{"compound": "GaNaSb4", "space_group": "F222, No. 22", "method": "r2SCAN", "ion-clamped dielectric constant (r²SCAN)": 14.62}
{"compound": "Ga3Fe13", "space_group": "Amm2, No. 38", "method": "r2SCAN", "D_calc [g cm⁻³]": 8.02, "E_hull (compound itself excluded from the hull) [meV/atom]": 15, "cohesive energy [eV per atom]": 4.41, "Fermi-level density of states [per eV per atom]": 0.57}
{"compound": "MgSb3", "space_group": "Im-3m, No. 229", "method": "r2SCAN+rVV10", "formation energy per atom [eV per atom]": -0.07}
{"compound": "CaThNb2O8", "space_group": "C2", "method": "r2SCAN with the gap of HSE06, with independent particles", "highest principal refractive index n_max (λ → ∞)": 2.14, "WDD single-effective-oscillator energy E_o [eV]": 9.0}